Calculated properties

- K2NbCl2Br4(001) (space group No. 12), 5.9 Å thick film: TM WF 4.19 eV
- SrPt2Si (space group P6222), (11-20) surface, 7.2 Å film: HSE12s WF 3.70 eV
- Pd4Ag(001) (space group No. 71), 13.8 Å thick film: N12 WF 4.70 eV
- La5Ir2Zn5(100) (space group No. 12), 5.7 Å thick film: r2SCAN+D3(BJ)-ATM WF 2.63 eV
- Pd7Ni5(100) (space group No. 12), 16.3 Å thick film: r2SCAN meta-GGA WF 4.78 eV
- TiPt5(100) (space group No. 65), 7.7 Å thick film: HISS WF 5.16 eV
- Ba2LaO3, (001) film, about 12 Å thick (on the ordered crystal's own axes), with Sr for the outermost Ba: BLYP WF 0.55 eV
- CaPt2GaSn(101) (space group No. 129), 7.9 Å thick film: r2SCAN meta-GGA WF 3.38 eV